First-principles data

ZnS [P63mc] (+3% biaxial strain in the (0001) plane, other dimensions held) was studied in SevenNet-l3i5 (machine-learned potential), where its energy relative to the unstrained structure equals 17.69 meV/atom and its average in-plane normal stress (+ tensile, − compressive) equals 4.367 GPa. Within PET-OMat-S+D3(BJ) (machine-learned potential), rhombohedral Ge4SnSiN8 [R3m] (+0.5% equibiaxial strain in (0001)) is found to have an energy relative to the unstrained structure of 0.867 meV/atom and an average in-plane normal stress (+ tensile, − compressive) of 2.694 GPa.